{"formula": "Cu(hfac)(vtms) adsorbed on Al/Cu-terminated η2-CuAl(001) (axes b < c < a)", "case": "hfac: hexafluoroacetylacetonate, vtms: vinyltrimethylsilane, SiC5H12", "xc": "rev-vdW-DF2", "remark": "this method missed its lab check on binding energies", "ΔG_ads (harmonic approximation, 200 °C, 10 Pa) [eV]": -2.20, "ΔG_ads (harmonic approximation, 300 °C, 10 Pa) [eV]": -1.89, "ΔG_ads (harmonic approximation, 400 °C, 10 Pa) [eV]": -1.58}